Calculated properties

gaseous FeF2(CO), name: carbonyldifluoroiron / ωB97X-D3(BJ) / distance from the iron centre to a ligand fluorine atom 1.786 Å / Fe–C separation 2.219 Å / narrowest C–Fe–F angle 99 ° / largest C–Fe–F bond angle 100 ° / F–Fe–F angle 161 °
gaseous FeF2(CO)2⁻, quartet, anion of: dicarbonyldifluoroiron / ωB97X-D3(BJ) (remark: a ground state's spin is unsure) / distance from the iron centre to a ligand fluorine atom 1.889 Å / distance from the iron centre to a ligand carbon atom 1.922 Å / C–Fe–C angle 83 ° / bond angle ∠(C–Fe–F) 114 ° / F–Fe–F angle 116 °
gaseous FeF3⁻, quintet, anion of: iron trifluoride / ωB97X-D3(BJ) / distance from the iron centre to a ligand fluorine atom 1.860 Å / F–Fe–F angle 120 °